DFT results

When the (101) surface of HfPtZn [Pnma] is calculated with DFT-r2SCAN, the surface formation energy is 1.55 J/m2.
When Ni5Pd [Cmmm] is calculated with DFT-r2SCAN, the mean formation energy of a set of vacancies is 1.18 eV.